With HSE, we obtain for Sr7Sn23Sb2O32 (space group P1) an E_form of -1.6 eV/atom.